Simulation summary

Formula & Space group & Case & Method & Remark & Electron effective mass m* [m₀] \\
\hline
K3Na2AuO2Te & P-4m2 & +2% biaxial strain in the (001) plane, other dimensions held & LDA & - & 1.06 \\
Hf3Pt2NiGe3 & P3m1 & - & HSEsol+SOC & - & 0.85 \\
tetragonal NaCu$_{2}$InTiSe$_{4}$ & P$\bar{4}$2m & - & r2SCAN & - & 0.69 \\
triclinic C$_{18}$H$_{12}$N$_{4}$ & P$\bar{1}$ & under biaxial strain of -1.5% in the (001) plane & vdW-DF2 & doubtful & 1.69 \\
Mo3S4Se2 & Cm & +3% biaxial strain in the (001) plane & rev-vdW-DF2 & doubtful & 0.72 \\
orthorhombic BiTaO$_{4}$ & Cmc2$_{1}$ & - & BEEF-vdW & doubtful & 1.07 \\
PbZnTe2 & P3m1 & - & EV93 & - & 0.57 \\
cubic Ti$_{4}$IrRh$_{3}$As$_{4}$ & P$\bar{4}$3m & constrained to the Hf$_{4}$IrRh$_{3}$As$_{4}$ lattice & LDA & - & 0.64 \\
trigonal PbNi$_{2}$Cl$_{6}$ & P$\bar{3}$1m & - & r2SCAN & doubtful & 2.11 \\
rhombohedral MgZn$_{6}$S$_{6}$Se & R3m & - & PBEsol+D3 & - & 0.16 \\
tetragonal Ag$_{3}$NbO$_{4}$ & I$\bar{4}$2m & - & mBJ & - & 0.65 \\
tetragonal CuAl$_{3}$As$_{2}$Se$_{2}$ & P$\bar{4}$m2 & - & PBEsol & - & 0.12 \\